Simulation summary

With DFT-PBEsol, we obtain for YScTa (I4mm) a ⟨ρλ⟩ (orientational average) of 13.89 10⁻¹⁶ Ω m², a ρλ figure of merit for basal-plane transport of 13.09 10⁻¹⁶ Ω m², a ρλ along the c-axis of 15.83 10⁻¹⁶ Ω m², a νH of 0.312, a longitudinal sound velocity vl (polycrystalline) of 3.787 km s⁻¹ and a vt (polycrystal) of 1.978 km s⁻¹.
With HSE06+BSE, we obtain for Al₂InN₄Sc (#10) (under an applied pressure of 2 GPa) a 589 nm refractive index with excitonic contributions included of 2.672.
Calculations on Ge₃NiSe₂Te₂ (#8) with DFT-PBEsol yield a ρ_calc of 6.779 g/cm3, an average nearest-neighbour interatomic distance of 2.634 Å, a unit cell dimension a of 12.88 Å, a b lattice parameter of 3.917 Å, a c lattice constant of 6.813 Å and a conventional unit-cell parameter β of 100.6 degrees.
Calculations on Ta8In (I4/mmm) (on the lattice of Ta8Al) with PET-OMat-S (machine-learned potential) yield a lowest optical-branch frequency at the BZ center (negative for an imaginary mode) of 65.59 1/cm.
Calculations on Ge₃Y (#221) with DFT-HSE06 yield a density of states within about 0.2 eV of the Fermi energy of 0.394 states/eV per atom, an arithmetic mean of the Voigt and Reuss shear moduli of 33.97 GPa, an E_Hill of 88.76 GPa, an elastic stiffness c11 of 107.3 GPa, an elastic stiffness c12 of 61.05 GPa and an elastic stiffness c44 of 43.95 GPa.
Calculations on Ir₃Ru (#221) with DFT-r2SCAN yield a density of states within about 0.4 eV of the Fermi energy of 0.892 states/eV per atom and a frequency of the highest optical mode at Γ in the computed cell of 239.8 1/cm.
Calculations on Ir2PdGe3 (P4/mmm) with PET-OMat-S (machine-learned potential) yield a formation energy per atom of -0.08 eV per atom.
Calculations on BrCaO₆Rh (#149) (lattice fixed to that of CaRhO₆I) with DFT-r2SCAN (remark: doubtful) yield a static εr of 17.6.